Calculated properties

Formula	Case	Method	Remark	Intrinsic activation energy of the surface step, from the adsorbed reactant [eV]
the reaction Mo(CH2CHCH2)Cp(CO)2* → Mo(CH2CHCH2)Cp(CO)* + CO* on Mo(110) precovered with 1.7 CH2CHCH2 per nm²	1.75 nm² cell	optB88-vdW//rev-vdW-DF2	the same calculation in rev-vdW-DF2 missed its lab check on clean surfaces' barriers; an adsorbed state may be short-lived	0.13
BH(a) → B(a) + H(a) dissociation step on the Ru(10-11) facet	-	r2SCAN+rVV10//rev-vdW-DF2	the same calculation in rev-vdW-DF2 missed its lab check	0.00